First-principles data

BiNaTeSe (#156), P3m1 ordering, 17% unlike pairs | r2SCAN (remark: doubtful: it includes the strain energy of another functional's geometry) | total energy with respect to the P3m1 configuration with 33% unlike-atom pairs: 1.623 meV/atom
AlGaAs2 (#156), P3m1 ordering, 17% unlike pairs | MACE-MPA-0 (machine-learned potential) | total energy with respect to the P3m1 configuration with 33% unlike-atom pairs: 0.132 meV/atom